crystal & space group & functional & formation enthalpy [eV/atom] \\
\hline
orthorhombic La₃Ni₂Rh₂Ge₄ & Immm, #71 & DFT (r2SCAN) & -0.84 \\